First-principles data

[HSE06] diiron silicide (P-3m1): N(E) within ~0.2 eV of EF = 0.334 states/eV per atom, spin polarization around the Fermi energy = -24.05 %, maximum site-projected spin moment = 2.980 Bohr magnetons
[r²SCAN] In2AgNi2 (P3m1), (11-20)-oriented surface, t_film = 4.3 Å (remark: doubtful): N(E) within ~0.2 eV of EF = 0.676 states/eV per atom
[HSE12+SOC] TaTi2Ge (P4/mmm), (110)-oriented surface, t_film = 4.7 Å: N(E) within ~0.2 eV of EF = 0.480 states/eV per atom
[r²SCAN] Rh2CrTe4 (C2/m), (110)-oriented surface, t_film = 11.3 Å: N(E) within ~0.2 eV of EF = 0.357 states/eV per atom, spin polarization around the Fermi energy = 67.93 %, maximum site-projected spin moment = 3.717 Bohr magnetons